Computed values

GGA-PBEsol gives the (110) facet of fcc Cu (11.3 Å thick film) a density of states within about 0.2 eV of the Fermi level of 0.288 states/eV per atom. r²SCAN+rVV10 predicts that the (110) facet of Ru$_2$ZnGe (P4/mmm) (4.2 Å thick film) has a density of states within about 0.2 eV of the Fermi level of 1.462 states/eV per atom. GGA-PBE gives the (010) facet of ordered W$_{0.5}$Mo$_{0.5}$ (Imma) (8.9 Å thick film) a density of states within about 0.2 eV of the Fermi level of 0.784 states/eV per atom. GGA-PBEsol gives the (0001) facet of D019 Ti$_3$In (P6$_3$/mmc) (4.7 Å thick film) a density of states within about 0.2 eV of the Fermi level of 2.207 states/eV per atom. GGA-PBE predicts that the (010) facet of marcasite-type CuSe$_2$ (9.3 Å thick film) has a density of states within about 0.2 eV of the Fermi level of 0.524 states/eV per atom. DFT-LDA predicts that the (111) facet of L12 ScIn$_3$ (7.7 Å thick film) (remark: doubtful) has a density of states within about 0.2 eV of the Fermi level of 0.684 states/eV per atom. PBE+rVV10L predicts that a (110) surface slab of RuFe (≈8 Å thick, Ru → Os substitution at the outermost Ru sites) has a density of states within about 0.2 eV of the Fermi level of 1.323 states/eV per atom, a spin polarisation near the Fermi level of -28.96 % and a largest spin moment on one atom of 2.724 μB. GGA-PBE gives the (10$\bar{1}$0) facet of Ti (P6/mmm) (10.6 Å thick film) a density of states within about 0.2 eV of the Fermi level of 1.322 states/eV per atom. r²SCAN predicts that the (110) surface of Au2PbP2 (Cmcm) (12.7 Å film) (remark: doubtful) has a density of states within about 0.2 eV of the Fermi level of 0.288 states/eV per atom. PBE+D3 gives the (100) facet of CaCO (I4mm) (9.0 Å thick film) a density of states within about 0.2 eV of the Fermi level of 0.551 states/eV per atom. GGA-PBE gives the (010) facet of AgInSn (Amm2) (6.9 Å thick film) (remark: doubtful) a density of states within about 0.2 eV of the Fermi level of 0.370 states/eV per atom. GGA-PBEsol gives the (10$\bar{1}$0) facet of O1-LiTiS$_2$ (11.7 Å thick film) a density of states within about 0.2 eV of the Fermi level of 0.366 states/eV per atom. DFT-LDA predicts that a (010) surface slab of WMo$_2$ (t$_{film}$ ≈ 9 Å, surface ∥ parent {110}_cubic, outermost Mo → Ru) has a density of states within about 0.2 eV of the Fermi level of 1.168 states/eV per atom. GGA-PBE gives the (110) facet of LiAg$_2$Ga (Fm$\bar{3}$m) (4.5 Å thick film) (remark: doubtful) a density of states within about 0.2 eV of the Fermi level of 0.380 states/eV per atom. GGA-PBE gives the (100) facet of tetragonal Pt$_2$Si (11.9 Å thick film) a density of states within about 0.2 eV of the Fermi level of 0.394 states/eV per atom. GGA-PBEsol predicts that ZnPtAs$_2$ (R3m) has a density of states within about 0.2 eV of the Fermi level of 0.493 states/eV per atom and a mean Fermi velocity of 6.086 10⁵ m/s. DFT-LDA gives InBAs$_2$ (R3m) a density of states within about 0.2 eV of the Fermi level of 0.129 states/eV per atom. GGA-PBEsol gives the (110) facet of CoCuAl (F$\bar{4}$3m) (9.7 Å thick film) a density of states within about 0.2 eV of the Fermi level of 0.816 states/eV per atom, a spin polarisation near the Fermi level of -43.49 % and a largest spin moment on one atom of 0.946 μB. GGA-PBE gives the (001) facet of Ni$_3$In$_2$Bi$_2$ (C2/m) (15.7 Å thick film) a density of states within about 0.2 eV of the Fermi level of 0.534 states/eV per atom. optB88-vdW gives NbSiC2 (R3m) a density of states within about 0.2 eV of the Fermi level of 0.480 states/eV per atom and a mean Fermi velocity of 3.293 10⁵ m/s. r²SCAN gives Zr$_2$Ir (I4/mcm) a density of states within about 0.2 eV of the Fermi level of 1.080 states/eV per atom. DFT-LDA gives the (010) surface of ZrTiSi4 (Pmmn) (3.6 Å film) a density of states within about 0.2 eV of the Fermi level of 0.449 states/eV per atom. GGA-PBE predicts that the (11$\bar{2}$0) facet of CrP (P6$_3$/mmc) (9.1 Å thick film) (remark: doubtful) has a density of states within about 0.2 eV of the Fermi level of 0.853 states/eV per atom. RPBE gives the (101) facet of Zr$_2$Si (I4/mcm) (10.3 Å thick film) a density of states within about 0.2 eV of the Fermi level of 0.749 states/eV per atom. GGA-PBEsol predicts that the (0001) facet of hcp Cd (P6$_3$/mmc) (7.9 Å thick film) (remark: doubtful) has a density of states within about 0.2 eV of the Fermi level of 0.200 states/eV per atom. GGA-PBE gives the (110) surface of MgCuSn (F-43m) (6.6 Å film) (remark: doubtful) a density of states within about 0.2 eV of the Fermi level of 0.414 states/eV per atom. DFT-LDA predicts that MoP4 (C2/c) has a density of states within about 0.2 eV of the Fermi level of 0.096 states/eV per atom. r²SCAN gives the (001) facet of WNbSi$_4$ (I4$_1$/amd) (4.0 Å thick film) a density of states within about 0.2 eV of the Fermi level of 0.951 states/eV per atom. DFT-LDA gives a 2D sheet of ReSSe (R3m) (layer count 1) a density of states within about 0.2 eV of the Fermi level of 0.566 states/eV per atom. r²SCAN predicts that B2 RhAl (Pm-3m) has a density of states within about 0.2 eV of the Fermi level of 0.242 states/eV per atom and a mean Fermi velocity of 6.148 10⁵ m/s. WC predicts that the (001) facet of rock salt YSb (Fm$\bar{3}$m) (18.6 Å thick film) has a density of states within about 0.2 eV of the Fermi level of 0.119 states/eV per atom. GGA-PBE gives the (10$\bar{1}$0) facet of hexagonal close-packed Pd (9.6 Å thick film) a density of states within about 0.2 eV of the Fermi level of 1.777 states/eV per atom.